{"formula": "CuMn2V3(PO4)6", "sg": "P1", "xc": "r²SCAN+U", "magnetic moment per atom [μB per atom]": 0.0}
{"formula": "Ra6PuO8", "sg": "Fm-3m", "xc": "r²SCAN+U", "magnetic moment per atom [μB per atom]": 0.3}
{"formula": "CuZnP2O7", "sg": "P-1", "xc": "r²SCAN+U", "magnetic moment per atom [μB per atom]": 0.0}
{"formula": "CaMn(BO3)2", "sg": "R-3", "xc": "r²SCAN+U", "magnetic moment per atom [μB per atom]": 0.0}
{"formula": "LaCeAl2O6", "sg": "R32", "xc": "r²SCAN+U", "magnetic moment per atom [μB per atom]": 0.1}
{"formula": "Pu2O2Cl", "sg": "P-3m1", "xc": "r²SCAN", "magnetic moment per atom [μB per atom]": 0.0}
{"formula": "MgNi3F8", "sg": "R-3m", "xc": "r²SCAN+U+rVV10", "magnetic moment per atom [μB per atom]": 0.5}
{"formula": "La5Sn3", "sg": "I4/mcm", "xc": "r²SCAN", "magnetic moment per atom [μB per atom]": 0.4}
{"formula": "Cs3Ti3Te11", "sg": "P2_1/c", "xc": "r²SCAN+rVV10", "magnetic moment per atom [μB per atom]": 0.0}
{"formula": "NiRu2Ir9", "sg": "P4/mmm", "xc": "r²SCAN", "magnetic moment per atom [μB per atom]": 0.1}
{"formula": "HgCoCl4", "sg": "P-42c", "xc": "r²SCAN+U+rVV10", "magnetic moment per atom [μB per atom]": 0.5}
{"formula": "Cr2AmF12", "sg": "P-1", "xc": "r²SCAN+U+rVV10", "magnetic moment per atom [μB per atom]": 0.6}
{"formula": "YCo2Ga3", "sg": "Cmcm", "xc": "r²SCAN", "magnetic moment per atom [μB per atom]": 0.0}
{"formula": "La3CoSiS7", "sg": "P6_3", "xc": "r²SCAN", "magnetic moment per atom [μB per atom]": 0.0}
{"formula": "ordered Hf0.5Zr0.5CoH3", "sg": "Amm2", "xc": "r²SCAN", "magnetic moment per atom [μB per atom]": 0.0}
{"formula": "SrPdO(PO4)", "sg": "C2/c", "xc": "r²SCAN", "magnetic moment per atom [μB per atom]": 0.0}
{"formula": "Fe2CoB2", "sg": "P4/mbm", "xc": "r²SCAN", "magnetic moment per atom [μB per atom]": 1.2}
{"formula": "beta-Sr2CrO4", "sg": "Pna2_1", "xc": "r²SCAN+U", "magnetic moment per atom [μB per atom]": 0.0}
{"formula": "Cu2InO4", "sg": "I4_1/a", "xc": "r²SCAN", "magnetic moment per atom [μB per atom]": 0.0}
{"formula": "Ag3MnSc3S8", "sg": "R-3m", "xc": "r²SCAN", "magnetic moment per atom [μB per atom]": 0.0}
{"formula": "La2YPt", "sg": "Pnma", "xc": "r²SCAN", "magnetic moment per atom [μB per atom]": 0.1}
{"formula": "MgCoF4", "sg": "I4_1md", "xc": "r²SCAN+U", "magnetic moment per atom [μB per atom]": 0.0}
{"formula": "MnPdRh2S8", "sg": "P2/m", "xc": "r²SCAN", "magnetic moment per atom [μB per atom]": 0.3}
{"formula": "YZrFe6B4", "sg": "Pmmm", "xc": "r²SCAN", "magnetic moment per atom [μB per atom]": 0.8}